Calculations on Fe on Ge's site in diamond-cubic Ge (space group Fd-3m) (at the measured lattice, charge -2, spin 2, about D2d symmetry, nucleus: Ge with 4 Ge at 2.44 to 2.45 Å, 7.99 Å from the atom with the most spin, mean of 4 alike) with r2SCAN on HSE06 geometries yield a local spin population from Voronoi analysis of 0.005 electrons.